Calculated properties

CaN6 in Fddd, -2.4% biaxial strain in the (100) plane by HSE06 => electron effective mass 0.78 m0